First-principles data

formula & symmetry & system & method & γ$_{surf}$ [J/m^2] \\
\hline
tetragonal ThCo$_{2}$B$_{2}$(001) surface & I4/mmm, #139 & no spin & r2SCAN & 2.0 \\
tetragonal Y$_{4}$Pd$_{3}$Ga$_{16}$(102) surface & P4/mmm, #123 & - & r2SCAN & 1.1 \\
monoclinic Y$_{3}$Hf$_{2}$N$_{4}$(31-2) surface & C2/m, #12 & - & r2SCAN & 1.3 \\
La2NiN3 & Immm & (001) surface & r2SCAN & 1.1 \\